Crystal & Case & Method & Si-Si separation at the saddle point (bond formed in the reaction) [Å] & d_TS(N–Si) of the bond formed in the reaction [Å] & Si–N separation at the saddle point for the bond that breaks [Å] & Si-Si distance at the transition state, for a bond that the reaction breaks [Å] & Lower limit on the imaginary-mode wavenumber at the TS [cm⁻¹] \\
\hline
H-passivated Si(100)-2×1 with each dimer atom bonded to one H & reaction SiH3(NSi2H6) → SiH3* + NSi2H6* (opening one of the surface's Si-Si bonds), 1.18 nm² periodic slab model & r2SCAN+rVV10 & 2.70 & 1.88 & 1.91 & 3.48 & 152 \\